LaMo6S8 (R-3), Se substituting for S (4-fold site), 1 in 16
functional: DFT-r2SCAN
unit-cell edge length a: 9.243 Å
lattice constant c: 11.56 Å
average nearest-neighbor distance at the 4-coordinate dopant site: 2.622 Å
relative variation of the volume per atom: 0.881 %

PbSi4Ge5 (Cm)
functional: DFT-PBEsol
unit-cell edge length a: 6.919 Å
b-axis lattice constant: 3.995 Å
lattice constant c: 16.78 Å

MoSi4C5 (R3m), point defect N(C) (site 1 of 5), 20% N
functional: DFT-PBEsol
unit-cell edge length a: 3.036 Å
lattice constant c: 41.70 Å
average nearest-neighbor distance at the 4-coordinate dopant site: 2.101 Å
relative variation of the volume per atom: 2.689 %

tungsten (Im-3m)
functional: DFT-PBEsol
unit-cell edge length a: 3.152 Å
density: 19.49 g cm⁻³
avg. NN distance r_NN: 2.730 Å
shortest interatomic distance d_min: 2.730 Å
observed: a = 3.165 Å (cubic, 293 K, asymmetric X-ray film method), density = 19.3 g/cm³ (bulk)

AlSc3N4 (R-3m), point defect Hg(Al), 1 in 4
functional: DFT-r2SCAN
unit-cell edge length a: 3.163 Å
lattice constant c: 30.56 Å
average nearest-neighbor distance at the 6-coordinate dopant site: 2.308 Å
relative variation of the volume per atom: 3.491 %

SnGe6Si3 (R3m), point defect Bi(Ge) (site 3 of 6), 1 in 18
functional: DFT-r2SCAN
unit-cell edge length a: 4.061 Å
lattice constant c: 49.72 Å
average nearest-neighbor distance at the 4-coordinate dopant site: 2.729 Å
relative variation of the volume per atom: 2.560 %

CdI2-type iron(II) iodide
functional: rev-vdW-DF2
unit-cell edge length a: 3.960 Å
lattice constant c: 6.628 Å
observed: a = 4.04, c = 6.75 Å (CdI2 type)

4H-germanium, point defect As(Ge) (site 2 of 2), 1 in 32
functional: DFT-PBE
unit-cell edge length a: 4.094 Å
lattice constant c: 13.32 Å
average nearest-neighbor distance at the 4-coordinate dopant site: 2.559 Å
relative variation of the volume per atom: 0.761 %

Al2CuO2S2 (Imma)
functional: DFT-PBEsol
unit-cell edge length a: 5.931 Å
b-axis lattice constant: 7.169 Å
lattice constant c: 8.487 Å

Ni2GeSi (P21)
functional: DFT-PBEsol
unit-cell edge length a: 4.586 Å
b-axis lattice constant: 4.525 Å
lattice constant c: 4.599 Å
density: 7.592 g cm⁻³
avg. NN distance r_NN: 2.362 Å
β (conventional cell): 91.32 deg

NbTaP2 (P-6m2)
functional: DFT-PBE
unit-cell edge length a: 3.325 Å
lattice constant c: 6.677 Å
density: 8.721 g cm⁻³
avg. NN distance r_NN: 2.543 Å
shortest interatomic distance d_min: 2.542 Å

chalcopyrite copper indium diselenide (I-42d)
functional: DFT-PBE
unit-cell edge length a: 5.872 Å
lattice constant c: 11.82 Å
density: 5.481 g cm⁻³
avg. NN distance r_NN: 2.500 Å
shortest interatomic distance d_min: 2.447 Å
observed: a = 5.782 Å (chalcopyrite), density = 5.77 g/cm³ (chalcopyrite)